DFT results

hybrid DFT (HSE06) gives an aluminum dopant on a titanium site complexed with an oxygen vacancy in rutile (TiO2) (charge +2, spin 1/2, about C1 symmetry, nucleus: Ti with 6 O at 1.80 to 2.20 Å, 2.2 Å from the atom with the most spin) an isotropic ⁴⁷Ti hyperfine coupling a of 2.38 MHz, an axial ⁴⁷Ti hyperfine coupling b (A∥ = a + 2b) of 0.17 MHz, a quadrupole coupling eQVzz/h of ⁴⁷Ti of 21.0 MHz, a field-gradient asymmetry η of 0.87, a net spin on the atom (in its Voronoi cell) of -0.012 electrons and a net s spin on the atom (in its PAW sphere) of -0.001 electrons.